DFT results

| Crystal | Symmetry | Case | Method | Result |
|---|---|---|---|---|
| CoHf$_2$Si$_2$ | C2/m | bismuth-for-silicon substitution (next to 3 Co, 5 Hf and 1 Si), 1 out of 12 | r²SCAN | a-axis length 9.750 angstrom; lattice parameter b 3.912 angstrom; unit-cell edge length c 9.403 angstrom; mean distance between the dopant and its 9 nearest neighbours 2.775 angstrom; relative change in mean atomic volume 3.064 % |
| Pd$_2$Sc$_3$ | R$\bar{3}$ | - | r²SCAN | a-axis length 8.231 angstrom; unit-cell edge length c 15.35 angstrom |
| CuBSSe | I2$_1$2$_1$2$_1$ | - | r²SCAN | a-axis length 5.033 angstrom; lattice parameter b 5.238 angstrom; unit-cell edge length c 9.351 angstrom |
| Zr$_3$Hf$_5$N$_8$ | P2/m | - | r²SCAN | a-axis length 5.574 angstrom; lattice parameter b 3.206 angstrom; unit-cell edge length c 10.65 angstrom; lattice angle β of the conventional cell 100.2 ° |
| TiHf$_2$S$_2$Se$_4$ | - | bismuth-for-sulfur substitution in a sheet, 1 out of 6 | r²SCAN | a-axis length 3.678 angstrom; lattice parameter b 18.97 angstrom; thickness between the outermost atoms 3.684 angstrom; mean distance between the dopant and its 3 nearest neighbours 3.072 angstrom; ΔA$_{atom}$/A$_{atom}$ -0.293 % |
| W5Mo | P4/mmm | V substituting for W (site 3 of 3), 1 in 20 | r²SCAN | a-axis length 3.159 angstrom; unit-cell edge length c 9.472 angstrom; mean distance between the dopant and its 8 nearest neighbours 2.721 angstrom; relative change in mean atomic volume -0.674 % |
| BaSr2Ti3O9 | P-3m1 | Hf substituting for Ti (site 1 of 2), 1 in 6 | r²SCAN | a-axis length 5.620 angstrom; unit-cell edge length c 6.879 angstrom; mean distance between the dopant and its 6 nearest neighbours 2.050 angstrom; relative change in mean atomic volume 2.353 % |
| VNb$_4$TaC$_3$ | P3m1 | nitrogen-for-carbon substitution (next to 3 Nb and 3 V), 1 out of 12 | r²SCAN | a-axis length 3.097 angstrom; unit-cell edge length c 14.64 angstrom; mean distance between the dopant and its 6 nearest neighbours 2.122 angstrom; relative change in mean atomic volume -0.260 % |